Computed values

## ordered Ga₀.₅Al₀.₅Sb (Pmc2₁), (010) surface plane, 15.0 Å slab
PBEsol results
VBM depth below vacuum: 4.63 eV

## alpha-quartz GeO2 (P3121), (0001) surface, 9.4 Å film
LDA results
surface energy per unit area: 1.12 J/m^2

## D03 Mn₃Si, (110) surface plane, 7.9 Å slab
PBEsol results
remark: doubtful
net magnetic moment μ: 0.85 Bohr magnetons per atom

## marcasite-type RuAs2 (Pnnm), (100) surface, 8.1 Å film
PET-MAD-S 1.6 (machine-learned potential) results
surface energy per unit area: 2.10 J/m^2